Computed values

When orthorhombic CdHgPbO$_4$ (Pmc2$_1$, #26) is calculated with r²SCAN, the magnetic moment is 0.00 μB/atom. When Ag3Au5S4 (P1) is calculated with r2SCAN+rVV10, the formation energy is -0.07 eV/atom.